* Co2AgCu2Al5 (No. 8): HSE (remark: doubtful: the average over energy may be far from the value at the Fermi level itself, and can even change the other way) density of states N(E) averaged over approximately E_F ± 0.4 eV 0.245 states/eV per atom
* InGa6P2As5 (No. 8): TPSS theoretical max. energy gap near E_F 0.758 eV, theoretical HOMO-LUMO gap 0.758 eV